According to r2SCAN meta-GGA, tetragonal barium triselenide (P-42<sub>1</sub>m) has a magnetic moment per atom of 0.00 μB per atom.

At the r2SCAN+rVV10 level, a cubic Ba<sub>4</sub>Bi<sub>3</sub>(611) slab (I-43d) shows an E<sub>surf</sub> of 0.58 J/m^2.

At the r2SCAN meta-GGA level, cubic beryllium telluride (F-43m) shows a κ<sub>L</sub> along a at 300 K (BTE, r2SCAN) of 77.26 W/mK, a κ<sub>ph</sub>(300 K) parallel to b from the Peierls–Boltzmann equation at the r²SCAN level of 77.26 W/mK, a lattice thermal conductivity along the c axis at 300 K (BTE, r2SCAN) of 77.26 W/mK, a phonon mean free path at 50% cumulative lattice thermal conductivity at 300 K (BTE, r2SCAN) of 162.7 nm, a Tr(κ<sub>L</sub>)/3 of the isotopically pure material at 300 K (BTE, r2SCAN functional) of 153.05 W/mK and a four-phonon scattering rate of heat-carrying phonons normalized to their total rate at 300 K (Boltzmann equation, r2SCAN functional) of 10.1 %.

At the HSE06 hybrid DFT level, tetragonal Y<sub>3</sub>Si<sub>6</sub>N<sub>11</sub> (P4bm) shows a calculated E<sub>gap</sub> of 4.31 eV.

According to r2SCAN+U, Li2BiCo3O8 (R-3m) has a mean atomic volume of 10.1 A^3/atom.

At the r2SCAN meta-GGA level, erbium hafnate pyrochlore shows an E<sub>f</sub> of -3.85 eV per atom.

According to r2SCAN meta-GGA, a tetragonal Ti<sub>4</sub>Os<sub>5</sub>Al(111) slab (P4/mmm) has an E<sub>surf</sub> of 3.22 J/m^2.

According to Boltzmann equation in r2SCAN, tetragonal zirconium germanate (I4<sub>1</sub>/a) has a wave-like tunneling fraction of the lattice thermal conductivity at 300 K from the Boltzmann transport equation with r2SCAN of 3.00 %, a highest-to-lowest directional ratio of lattice thermal conductivity κ<sub>l</sub> at 300 K obtained by solving the BTE with r2SCAN force constants of 1.59, a κ<sub>lat</sub> along the lowest-conductivity axis (T = 300 K, BTE, r²SCAN) of 9.52 W/mK, an average frequency-normalised phonon linewidth at 300 K (Boltzmann transport, r2SCAN) of 1.10 % and a r2SCAN direction-averaged lattice thermal conductivity κ<sub>L</sub> at 300 K of 13.25 W/mK.

At the r2SCAN meta-GGA level, FeB-type YPt (Pnma) shows a magnetic moment per atom of 0.00 μB per atom.

According to r2SCAN meta-GGA, cubic Co<sub>5</sub>O<sub>8</sub> (F-43m) has an absorption length at 30.4 nm (TDDFT) of 10.5 nm, an absorption length at 58.4 nm (TDDFT) of 6.5 nm, a reflectivity at 30.4 nm (TDDFT) of 1.72 % and a reflectivity at 58.4 nm (TDDFT) of 10.7 %.

At the r2SCAN meta-GGA level, triclinic Ca<sub>4</sub>OsN<sub>4</sub> (P-1) shows a bulk modulus B<sub>0</sub> of 99 GPa.

According to r2SCAN meta-GGA, monoclinic Sc<sub>5</sub>Sb<sub>4</sub>S (C2/m) has a magnetic moment per atom of 0.00 μB per atom.